R-Nb2O5 (C2/m), +0.75% biaxial strain in the (100) plane | GGA-PBEsol | hole effective mass (harmonic mean over directions): 1.969 m0 | E_strained − E_unstrained: 1.108 meV per atom | mean in-plane normal stress in the tension-positive convention: 1.675 GPa